First-principles data

Crystal	Symmetry	Theory	Remark	Energy of mixing from InAl5P2Bi4 and InAl5P2As4 in the Cm structure [meV/atom]
InAl₅P₂Bi₃As	#1	HSE06	doubtful: it includes the strain energy of another functional's geometry	8.661
InAl₅P₂BiAs₃	#1	HSE06	doubtful: it includes the strain energy of another functional's geometry	10.89